pristine ruthenium (0001) substrate, surface Ru atom (bonded to 9 Ru, and to O of the adsorbate; level with the adsorbate-free surface's top heavy atom; one of 2 alike) beside intact adsorbed hexafluoroacetylacetone (enol), coverage 0.99 per nm² / RPBE ΔSCF on r2SCAN+rVV10 geometries (remark: its lab check passed, but had no case like this) / Fermi-referenced Ru 3d5/2 XPS binding energy calibrated to a single measured peak: 279.73 eV / Ru 3d5/2 CLS relative to the substrate component: -0.27 eV
bare RuAl(110), surface Ru atom (bonded to 6 Al and 4 Ru, and to N of the adsorbate; 0.2 Å above the adsorbate-free surface's top heavy atom) beside reacted N2O (split into N2 (on Ru) and O (on Al and Ru)), coverage 1.00 per nm² / RPBE ΔSCF on r2SCAN+rVV10 geometries (remark: its lab check passed, but had no case like this; its calibration, in a metal, may not carry over; other products may be lower) / Fermi-referenced Ru 3d5/2 XPS binding energy calibrated to a single measured peak: 279.15 eV